LDA run on Ti5Co3 (space group P4/mmm), external pressure of 3 GPa (remark: doubtful: the result may owe much to the strain of another method's geometry) finished: magnetization M = 0.0 μ_B/atom